DFT results

Q: What does rev-vdW-DF2 give for a nanosheet of ordered W₀.₅Mo₀.₅O₃ in #31 (layer count 2)?
A: The electron affinity χ is 7.8 eV.

Task: estimate the HSE result for a (001) thin film of barium chloride (BaCl₂) (ca. 9 Å thick, outermost chlorine exchanged for fluorine).
Answer: electron affinity χ 1.0 eV

Q: What does WC give for the (100) surface plane of ordered In₀.₄Ga₀.₆Sb in #44 (8.9 Å thick layer)?
A: The electron affinity χ is 3.8 eV.

Q: What does GGA-PBE give for the (110) surface plane of cubic aluminum phosphide (5.8 Å thick layer)?
A: The electron affinity χ is 5.2 eV.